DFT results

| crystal | space group | case | method | remark | result |
|---|---|---|---|---|---|
| NiPd4Si8Ti3 | Pm, No. 6 | - | RPBE | - | density of states N(E) averaged over approximately EF ± 0.4 eV 0.434 states/eV per atom |
| Mo2NbReS8 | P-6m2, No. 187 | - | DFT (PBEsol) | - | density of states N(E) averaged over approximately EF ± 0.4 eV 0.399 states/eV per atom; spin polarization near EF 7.39 % |
| CoNiO2 | P2/m, No. 10 | -3% equibiaxial strain in (010) | DFT (PBEsol) | doubtful: the run may have ended in a false, metastable or unconverged electronic or spin state | density of states N(E) averaged over approximately EF ± 0.4 eV 1.044 states/eV per atom |
| CuCd3Zn4O8 | Cm | - | RPBE | - | density of states N(E) averaged over approximately EF ± 0.4 eV 0.216 states/eV per atom; spin polarization near EF -70.45 %; largest atomic spin magnetic moment 0.544 μB |
| O8V3W | Cmmm, No. 65 | at the lattice parameters of Nb3WO8 | r2SCAN meta-GGA | - | density of states N(E) averaged over approximately EF ± 0.4 eV 0.367 states/eV per atom; spin polarization near EF 99.28 %; largest atomic spin magnetic moment 1.765 μB |
| CuO | - | sheet, on the lattice of SnO | DFT (PBEsol) | - | density of states N(E) averaged over approximately EF ± 0.4 eV 0.442 states/eV per atom |
| Al2C6Cr3Ta5 | P3m1, No. 156 | - | DFT (PBEsol) | - | density of states N(E) averaged over approximately EF ± 0.4 eV 0.500 states/eV per atom; spin polarization near EF 38.05 %; largest atomic spin magnetic moment 1.600 μB |
| O9Pb3Ru2Sn | P4/mmm, No. 123 | - | r2SCAN meta-GGA | - | density of states N(E) averaged over approximately EF ± 0.4 eV 0.198 states/eV per atom; spin polarization near EF -61.12 %; largest atomic spin magnetic moment 1.093 μB |
| Ag5Ni4Sn3 | P3m1, No. 156 | at the lattice parameters of Ni4Cu5Sn3 | vdW-DF2 | - | density of states N(E) averaged over approximately EF ± 0.4 eV 0.508 states/eV per atom |
| CuI4In | P-3m1, No. 164 | - | LDA (VWN) | - | density of states N(E) averaged over approximately EF ± 0.4 eV 0.774 states/eV per atom |
| CrN2Ta | P4/mmm, No. 123 | magnetic moments reversed on every other (100) plane | DFT (PBE) | - | density of states N(E) averaged over approximately EF ± 0.4 eV 0.551 states/eV per atom; largest atomic spin magnetic moment 2.337 μB; energy difference ΔE relative to the ferromagnetically initialised solution 106.6 meV per Cr atom |
| Ge2Ru | Cmce, No. 64 | +2% equibiaxial strain in (001) | DFT (PBEsol) | - | density of states N(E) averaged over approximately EF ± 0.4 eV 0.582 states/eV per atom; elastic strain energy 5.582 meV/atom; average in-plane stress (tensile positive) 2.731 GPa |
| Ni2CuPb | P3m1 | - | r2SCAN meta-GGA | - | density of states N(E) averaged over approximately EF ± 0.4 eV 0.576 states/eV per atom |
| Mo2ReS8Zr | P3m1, No. 156 | - | r2SCAN meta-GGA | doubtful | density of states N(E) averaged over approximately EF ± 0.4 eV 0.265 states/eV per atom |
| Cd6Hg2S3Se5 | R3m, No. 160 | - | r2SCAN+SOC | doubtful | density of states N(E) averaged over approximately EF ± 0.4 eV 0.160 states/eV per atom |
| Hf5N6Ti | P4/mmm, No. 123 | -2% [100] uniaxial strain | DFT (PBEsol) | - | density of states N(E) averaged over approximately EF ± 0.4 eV 0.327 states/eV per atom; elastic strain energy 5.466 meV/atom; uniaxial normal stress (compression negative) -8.204 GPa |